When Al2 Au1 Ba2 [R3̄m] is calculated with DFT-PBEsol (remark: doubtful), the D(E) averaged from about 0.2 eV below to about 0.2 eV above EF is 0.932 states/eV per atom. When CuBSSe [I212121] is calculated with DFT-r2SCAN, the hole conductivity effective mass (directional harmonic mean) is 0.645 m_e. When Ca2Ir2GaSi [P4mm] is calculated with OFR2, the D(E) averaged from about 0.4 eV below to about 0.4 eV above EF is 0.413 states/eV per atom. We ran PBE0-1/3 on GeClF [Pnma] and found that its calculated bandgap energy is 5.19 eV. When ordered In₀.₂₅Al₀.₇₅P₀.₅As₀.₅ [P4̄m2] (+1% uniaxial strain parallel to [110]) is calculated with DFT-PBEsol, the mean atomic volume is 22.9 Å³/atom. We ran DFT-HSE06 on wurtzite cadmium(II) sulfide [P6₃mc] ((112̄0) in-plane biaxial strain of +1.5%, no out-of-plane cell relaxation) and found that its calculated minimum direct band gap is 2.028 eV. Experiment gives unstrained CdS (wurtzite, P63mc) a band gap of 2.41 eV (300 K). When Ga1 Nb6 Rh1 [Pm3̄] is calculated with DFT (LDA), the D(E) averaged from about 0.2 eV below to about 0.2 eV above EF is 1.212 states/eV per atom. We ran r²SCAN+SOC on D03 Fe₃Ga (6 GPa) and found that its total magnetic moment per atom is 1.89 μB per atom.